Simulation summary

the silicon vacancy at the calcium/silicon-terminated (10-11) face of CaSi2 in the R-3m structure (ideal cut, lowest-energy termination) was studied in DFT-PBEsol (remark: not checked against measurements; may depend on the cell's size; this ideal face wouldn't be stable in equilibrium), where its effective energy of formation at 300 °C with respect to the bulk stoichiometric crystal equals 0.39 eV.